- Pt2Co3Ni2Al7 (P2/m): LDA (remark: doubtful: it includes the strain energy of another functional's geometry) formation energy referenced to the P2/m phases of Pt₂Ni₅Al₇ and Pt₂Co₅Al₇ 16.21 meV/atom